Bi2TaSbO8 (Cmmm) / DFT (PBEsol) (remark: doubtful: it includes the strain energy of another functional's geometry) / ΔE relative to the Immm configuration 0.511 meV per atom
Co2NiAl (Fm-3m, cubic), at 6 gigapascals / DFT (PBEsol) / minimum optical phonon frequency ω_min at the Γ point (imaginary modes negative) 224.5 1/cm